When Ge$_{5}$Si$_{11}$ (Pm) is calculated with PBE0@PBE, the calculated minimum direct energy gap is 1.762 eV.

We ran DFT (LDA) on Mg6S5Se (P3m1) and found that its calculated minimum direct energy gap is 2.383 eV.